First-principles data

compound & symmetry & case & theory & remark & result \\
\hline
bare Cu(111) & - & reaction CF3C2H4SH → C3H4F3S* + H* (by S-H scission), 0.88 nm² cell, gas at 10 Pa & transition-state theory on optB88-vdW//r²SCAN+rVV10 & r2SCAN+rVV10 missed its lab check on sticking probabilities & Arrhenius activation energy of the reaction from the adsorbed state (250 °C) 0.41 eV; log10 of the rate constant of the reaction from the adsorbed state in s⁻¹ (250 °C) 9.0; log10 of the reverse rate constant in s⁻¹ (250 °C) 4.1; log10 of the reaction probability per collision (250 °C) -1.4 \\
anatase TiO$_2$ & I4$_1$/amd, #141 & H at an interstitial site paired with H at an interstitial site, charge +2, C2h symmetry, local vibrational mode: the highest of 4, shared by the defect's H and H & DFT-r2SCAN & - & share of the mode's kinetic energy (on one of the defect's two H) 0.70; share of the mode's kinetic energy (on the other of the defect's two H) 0.25; share of the mode's kinetic energy (on an O 0.98 Å from the defect's H) 0.04; angle of the motion from the c axis (for one of the defect's two H) 84 degrees \\
RuO$_2$(110) from a bare start, with 7.7 O per nm² substituted, each by 2 Cl & - & simulation cell with a 1.18 nm² cross-section parallel to the surface & r²SCAN+rVV10 & a rebuilt layer, which a real surface needn't reach; from a provisional projection; its electronic state is in doubt & mean ICOHP of the intact back bonds to O before the modification (lifted surface Ru bonded to 5 Cl of the added atoms) -4.12 eV; mean ICOHP of the intact back bonds to O after the modification (lifted surface Ru bonded to 5 Cl of the added atoms) -4.46 eV \\
a-InGaZnO (In:Ga:Zn = 1:3:2) & - & Zn atom (bonded to 4 O; 3.38 Å from the defect) at interstitial H (charge -1; as a hydroxyl; nearest metals Ga at 2.4 Å, Zn at 2.6 Å, In at 2.9 Å, Zn at 3.0 Å and Zn at 3.0 Å) & DFT-r2SCAN & not checked against measurements; a learned potential made the glass; metals trap two of the electrons, and in HSE06 such forms are almost never as stable as charge +1; includes a lasting rearrangement of the glass; without the cell's charged background, about 0.2 eV higher per unit of positive charge; with the core hole its sign may differ & initial-state Zn 1s binding-energy shift (relative to its element's mean in the defect-free film) -0.07 eV; initial-state Zn 1s binding-energy shift (relative to the same atom without the defect) -0.13 eV \\
Lu adatom on Al/Lu-terminated C15 Al2Lu(110) & - & most stable termination, unreconstructed & DFT-r2SCAN & not checked against measurements; its lowest form is Lu on Al's site plus Al adatom; uses lower magnetic states in which it wasn't relaxed; a lower electronic state may exist; this ideal face wouldn't be stable in equilibrium & Vineyard attempt frequency (along [-110]) 4.6 THz; magnitude of the saddle's imaginary frequency (along [-110]) 0.6 THz \\
amorphous InGaZnO$_4$ generated with a cooling rate of 3 K/ps & - & Ga atom (neighbours O at 1.82, 1.82 and 1.89 Å; nearest metal In at 2.81 Å; 1.9 Å from the defect) with the most spin in its sphere at an O vacancy holding one H (charge 0; as H on metal; the missing O was bonded to 2 In, 1 Ga and 1 Zn; nearest metals Zn at 1.9 Å, Ga at 1.9 Å, In at 2.0 Å, In at 2.4 Å and Zn at 3.2 Å) & DFT-r2SCAN & not checked against measurements; a learned potential made the glass; it may ionize in a larger cell; this method's Ga and In couplings were 30 to 70% too small in two measured radicals; the isotropic part lacks core polarization; this form is never the stable one in HSE06 & isotropic ⁶⁹Ga hyperfine coupling 1260 MHz; principal ⁶⁹Ga hyperfine value (smallest in size) 1197 MHz; principal ⁶⁹Ga hyperfine value (middle in size) 1200 MHz; principal ⁶⁹Ga hyperfine value (largest in size) 1383 MHz \\
a-InGaZnO (In:Ga:Zn = 4:1:1) & - & O atom (bonded to 2 In and 1 Ga; 2.61 Å from the defect) at interstitial H (charge +1; as a hydroxyl; nearest metals Zn at 2.5 Å, In at 2.6 Å, Ga at 2.6 Å, In at 2.7 Å and In at 3.0 Å) & LAK on r²SCAN geometries & such values missed their lab check; a learned potential made the glass & quadrupole coupling C_Q of ¹⁷O 4.30 MHz \\
unsupported (101) nanosheet comprising 5 cationic layers of orthorhombic Pca21-Hf$_{0.5}$Zr$_{0.5}$O$_2$ & - & bare faces, alternately stacked Hf and Zr planes, polar direction parallel to c & HSE06 on r²SCAN+rVV10 geometries & not checked against measurements; it may have no barrier to the lower form; only metastable & vacuum level at the polarization's positive face minus that at its negative face -1.08 eV \\